First-principles data

r2SCAN run on sodium trimetaphosphate (NaPO3) finished: distance between the nearest phosphorus and oxygen atoms = 1.48 Å, distance between the nearest sodium and oxygen atoms = 2.25 Å
r2SCAN+rVV10 shifted to the HSE06 gap run on monoclinic C15H16O2 [P21, no. 4] finished: direct optical absorption onset E_onset at 1 μm⁻¹ = 5.08 eV, calculated onset energy in excess of the band gap E_g = 0.23 eV, direct optical absorption onset E_onset at 10 μm⁻¹ = 6.55 eV, direct-transition absorption coefficient α(589 nm) = 0.00 per μm, ideal solar cell efficiency η (thickness L = 0.5 μm, direct absorption) = 0.0 %
HSE06 run on CuCrTe4 [P2/m] finished: calculated electronic band gap = 0.0 eV
r2SCAN+rVV10 run on C6H13Cl3CoN2 [P21] finished: average Bader volume of N = 8.5 Å^3, average Bader volume of H = 5.6 Å^3, average Bader volume of Co = 11.9 Å^3, average Bader volume of C = 8.0 Å^3, average Bader volume of Cl = 32.4 Å^3
r2SCAN+U run on RbCeCu2F8 [I422] finished: distance between the nearest copper and fluorine atoms = 1.90 Å, distance between the nearest cerium and fluorine atoms = 2.38 Å, distance between the nearest rubidium and fluorine atoms = 2.78 Å
r2SCAN run on Sr2Zn3AlGe4 [P-4m2] finished: interband imaginary permittivity ε″ at 0.5 eV = 20, interband imaginary permittivity ε″ at 0.75 eV = 13, interband imaginary permittivity ε″ at 1 eV = 12, interband imaginary permittivity ε″ at 1.25 eV = 11, interband imaginary permittivity ε″ at 1.5 eV = 12, interband imaginary permittivity ε″ at 2 eV = 19
r2SCAN run on monoclinic BeCdSe2 [Cm, no. 8] finished: formation energy from the elements = -0.8 eV atom⁻¹
r2SCAN run on tetragonal Zn3Pd12Mo [P4/mmm, no. 123] finished: number of 4d electrons per molybdenum atom in filled states = 5.0, centre of gravity of the occupied Mo 4d states with respect to the Fermi energy = -3.16 eV, number of 4d electrons per palladium atom in filled states = 9.3, centre of gravity of the occupied Pd 4d states with respect to the Fermi energy = -2.80 eV, number of 3d electrons per zinc atom in filled states = 10, centre of gravity of the occupied Zn 3d states with respect to the Fermi energy = -6.92 eV
r2SCAN run on orthorhombic Rh2VYSb2 [Pmn21, no. 31] finished: calculated direct gap E_g,dir with spin-orbit coupling included = 0.84 eV
r2SCAN run on tetragonal Y3BC3 [P4/mmm, no. 123] finished: distance between the nearest boron and carbon atoms = 1.46 Å, distance between the nearest yttrium and carbon atoms = 2.35 Å
r2SCAN run on hexagonal Sn2FeTa6 [P-62m, no. 189] finished: formation energy from the elements = 0.0 eV atom⁻¹
r2SCAN+U+rVV10 run on Cs2RbNiCl6 [Fm-3m] finished: formation energy from the elements = -1.6 eV atom⁻¹